* InGaZnO₄ (amorphous, quench rate = 3 K/ps), O atom (bonded to 1 In and 2 Ga at 1.82 to 2.23 Å), defect-free, quenched sample 4: HSE06 on r2SCAN geometries (remark: such values missed their lab check; a learned potential made the glass) ¹⁷O quadrupole coupling constant (C_Q) 5.57 MHz